Relaxed structures from a DFT study of these cases:
- solid Bi(C5H9O)3 (C5H9O has SMILES CC(C)=CC[O-]); molecules joined by long bonds
- gaseous Bi(C5H9O)3 (C5H9O has SMILES CC(C)=CC[O-])

They can include metastable forms, forms that only their symmetry keeps from distorting, and reference structures, such as a clean host or a free molecule. Many lattices were held, and may come from another functional.

The crystal (Bi(C5H9O)3), relaxed in rev-vdW-DF2 with the lattice free:
{"group": "P2_1/c", "cell": {"a": 10.458, "b": 6.891, "c": 24.165, "beta": 98.58}, "sites": [["Bi", "4e", 0.4667, 0.0161, 0.2549], ["C", "4e", 0.0044, 0.0598, 0.1056], ["C", "4e", 0.0479, 0.0112, 0.2106], ["C", "4e", 0.074, 0.1287, 0.161], ["C", "4e", 0.1529, 0.2161, 0.6637], ["C", "4e", 0.1785, 0.1097, 0.3849], ["C", "4e", 0.2315, 0.7164, 0.0223], ["C", "4e", 0.237, 0.1345, 0.7137], ["C", "4e", 0.2588, 0.6922, 0.8471], ["C", "4e", 0.2794, 0.0718, 0.0072], ["C", "4e", 0.284, 0.5345, 0.8799], ["C", "4e", 0.2862, 0.5958, 0.5474], ["C", "4e", 0.3328, 0.5706, 0.6018], ["C", "4e", 0.3423, 0.7186, 0.6475], ["C", "4e", 0.3515, 0.6512, 0.3366], ["C", "4e", 0.4135, 0.0143, 0.413], ["H", "4e", 0.0279, 0.1498, 0.0708], ["H", "4e", 0.0313, 0.592, 0.5979], ["H", "4e", 0.0549, 0.5225, 0.2839], ["H", "4e", 0.0658, 0.6447, 0.7039], ["H", "4e", 0.0868, 0.0688, 0.359], ["H", "4e", 0.1014, 0.5625, 0.3952], ["H", "4e", 0.1067, 0.055, 0.2502], ["H", "4e", 0.1245, 0.7176, 0.0179], ["H", "4e", 0.1609, 0.706, 0.8237], ["H", "4e", 0.1611, 0.1214, 0.4288], ["H", "4e", 0.1643, 0.1442, 0.6241], ["H", "4e", 0.1782, 0.1008, 0.9883], ["H", "4e", 0.2065, 0.2435, 0.8728], ["H", "4e", 0.2183, 0.2046, 0.753], ["H", "4e", 0.2191, 0.5224, 0.2185], ["H", "4e", 0.2555, 0.697, 0.9798], ["H", "4e", 0.2624, 0.6962, 0.6726], ["H", "4e", 0.2656, 0.5887, 0.0477], ["H", "4e", 0.3054, 0.5065, 0.3381], ["H", "4e", 0.3196, 0.2055, 0.0279], ["H", "4e", 0.3304, 0.6322, 0.1307], ["H", "4e", 0.3327, 0.0397, 0.972], ["H", "4e", 0.3636, 0.0756, 0.1161], ["H", "4e", 0.4075, 0.022, 0.4583], ["H", "4e", 0.4379, 0.6492, 0.3691], ["H", "4e", 0.4444, 0.1594, 0.4008], ["H", "4e", 0.4895, 0.5905, 0.9069], ["O", "4e", 0.3697, 0.1646, 0.7062], ["O", "4e", 0.386, 0.6815, 0.2821], ["O", "4e", 0.4651, 0.7058, 0.6833]]}

A free molecule (1 Bi, 15 C, 27 H and 3 O atoms), relaxed in rev-vdW-DF2:
46
pbc="F F F"
H -2.737 0.204 -1.212
H 0.768 -3.27 -3.073
H 0.774 -0.053 3.347
H -4.75 2.742 1.357
H -3.754 1.529 2.202
H -5.446 1.174 1.777
H -5.519 2.234 -1.123
H -6.093 0.633 -0.641
H -4.856 0.781 -1.923
H 4.086 -4.114 -3.174
H 2.473 -4.792 -2.818
H 3.606 -4.377 -1.496
H 4.2 -1.95 -1.091
H 3.198 -0.651 -1.774
H 4.428 -1.477 -2.78
H 2.493 1.97 0.678
H 2.321 3.444 1.684
H 1.018 2.952 0.593
H -0.214 1.927 4.06
H 0.807 3.369 3.795
H -0.556 3.053 2.715
H -0.842 0.879 0.257
H -1.902 0.961 1.681
H 1.343 -0.275 -2.47
H 0.21 -0.896 -3.699
H 3.154 0.039 1.47
H 2.352 -1.39 2.144
O -1.525 -0.953 1.032
O -0.431 -1.148 -1.778
O 1.586 -0.61 0.337
C -4.118 1.116 0.087
C 2.674 -2.665 -2.424
C 1.149 1.774 2.382
C -2.913 0.593 -0.202
C 1.39 -2.42 -2.756
C 1.32 0.45 2.54
Bi 0.013 -1.993 0.089
C -4.52 1.664 1.429
C -5.195 1.19 -0.962
C 3.226 -4.064 -2.484
C 3.663 -1.618 -1.996
C 1.793 2.564 1.278
C 0.248 2.561 3.291
C -1.748 0.443 0.721
C 0.665 -1.11 -2.714
C 2.162 -0.418 1.644

A free molecule (1 Bi, 15 C, 27 H and 3 O atoms), relaxed in rev-vdW-DF2:
46
pbc="F F F"
H -2.832 0.516 -3.077
H 3.637 -1.799 0.038
H -2.996 -0.883 0.108
H -2.215 3.433 -1.359
H -3.401 2.662 -2.455
H -2.255 3.889 -3.065
H 0.251 2.729 -1.508
H 0.286 3.255 -3.202
H 0.793 1.596 -2.761
H 1.806 0.748 2.818
H 2.041 1.451 1.202
H 3.359 1.489 2.414
H 3.809 -2.353 2.266
H 2.531 -1.616 3.28
H 4.168 -0.955 3.319
H -3.571 -2.892 1.138
H -3.393 -2.845 2.916
H -2.191 -3.695 1.941
H -0.462 -0.405 2.842
H -1.455 -1.422 3.932
H -0.251 -2.173 2.883
H -1.219 -0.904 -4.326
H 0.172 -0.138 -3.523
H 2.52 1.003 -0.712
H 3.774 0.11 -1.613
H -1.957 1.246 -0.074
H -1.338 1.167 1.599
O -0.976 -1.486 -2.387
O 1.902 -0.688 -1.78
O -0.096 0.362 0.173
C -1.359 1.96 -2.689
C 3.052 -0.451 1.541
C -2.038 -1.543 1.861
C -1.755 0.724 -3.044
C 3.223 -0.803 0.25
C -2.228 -0.661 0.858
Bi 0.285 -1.526 -0.717
C -2.369 3.033 -2.377
C 0.072 2.393 -2.545
C 2.534 0.883 2
C 3.412 -1.402 2.649
C -2.845 -2.805 1.958
C -0.998 -1.358 2.93
C -0.878 -0.44 -3.382
C 2.879 -0.008 -0.973
C -1.427 0.601 0.651
